Crystal & System & Method & Remark & Energy of the lowest VBM-derived level in the doped crystal relative to the undoped VBM [eV] & Bloch spectral weight of the lowest level of the split VBM [%] & Energy shift upon doping of the second-lowest component of the split valence band maximum [eV] & Spectral weight w of the second-lowest-lying state split from the VB edge [%] \\
\hline
α-Ga2O3 (R-3c) with Sb on 3.12% of the Ga sites (1.3×10²¹ cm⁻³) & periodic array of neutral dopants, at the undoped r2SCAN lattice, no spin-orbit coupling & TASK on r2SCAN geometries & not checked against measurements & -0.084 & 9 & 0.004 & 83 \\
GaP (F-43m) at 6.25% Ge occupancy of the P site (1.5×10²¹ Ge atoms per cm³) & periodic neutral impurities, r2SCAN lattice of the undoped host, spin-orbit coupling neglected & TASK on r2SCAN geometries & not checked against measurements & -0.765 & 14 & 0.344 & 85 \\